DFT results

r²SCAN+rVV10 with HSE06 band edges predicts that selenium incorporated on the sulfur sublattice (SeS) in orthorhombic AuAsS [No. 29] (growth conditions most conducive to defect formation) has a defect formation energy of the 0 charge state for EF at the valence band edge of -0.01 eV and a defect formation energy of the -2 charge state for EF at the valence band edge of 2.44 eV. r²SCAN+rVV10 with HSE06 band edges predicts that antisite copper on the aluminum sublattice (CuAl) in tetragonal AgCuAl2Te4 [No. 121] (growth conditions most conducive to defect formation) (remark: further charges may be stable) has a defect formation energy of the -2 charge state for EF at the valence band edge of 1.70 eV. r²SCAN+rVV10 with HSE06 band edges predicts that lead incorporated on the bismuth sublattice (PbBi) in kawazulite (Bi2Te2Se) (growth conditions most conducive to defect formation) has a defect formation energy of the 0 charge state for EF at the valence band edge of 0.55 eV and a defect formation energy of the -1 charge state for EF at the valence band edge of 0.55 eV. r²SCAN with HSE06 band edges gives magnesium incorporated on the gallium sublattice (MgGa) in tetragonal Ag2GaBSe4 [No. 82] (growth conditions most conducive to defect formation) a defect formation energy of the 0 charge state for EF at the valence band edge of 0.95 eV and a defect formation energy of the -1 charge state for EF at the valence band edge of 1.01 eV.